{"compound": "HfTaO4", "space_group": "R-3m", "method": "SevenNet-l3i5 (machine-learned potential)", "ΔEf [eV per atom]": -2.89}
{"compound": "hexagonal Ta2NbN3(10-10)", "space_group": "P-62m, hexagonal", "system": "thickness t = 13.5 Å", "method": "DFT-PBEsol", "E_surf [J/m²]": 3.54}
{"compound": "cementite (iron carbide)", "method": "DFT-PBE", "density of electronic states g(E) within roughly 0.4 eV on either side of the Fermi level [states/eV per atom]": 0.867, "spin polarisation in the vicinity of the Fermi level [%]": -16.17, "largest local magnetic moment (spin contribution) [μ_B]": 1.856}
{"compound": "monoclinic Ta5Nb", "space_group": "P2/m, monoclinic", "method": "DFT-PBE", "density of electronic states g(E) within roughly 0.2 eV on either side of the Fermi level [states/eV per atom]": 1.302}
{"compound": "orthorhombic Nb2AsP(010)", "space_group": "Imm2, orthorhombic", "system": "thickness t = 3.4 Å", "method": "DFT-PBEsol", "electron affinity (EA) [eV]": 4.86}
{"compound": "rhombohedral InGa4As5", "space_group": "R3m, rhombohedral", "method": "DFT-PBEsol", "lattice constant a [Å]": 4.063, "c-axis length [Å]": 49.85}
{"compound": "tetragonal Co2NiSi6(100)", "space_group": "I4/mmm, tetragonal", "system": "thickness t = 7.5 Å", "method": "DFT-PBEsol", "remark": "doubtful: the cell's symmetry or starting geometry may have kept it from a lower structure", "vacuum work function [eV]": 5.08}
{"compound": "trigonal tellurium", "system": "neutral F in an interstitial position, 27 atoms per supercell", "method": "DFT-PBE", "remark": "doubtful", "maximum host-atom displacement Δr_max [Å]": 0.214}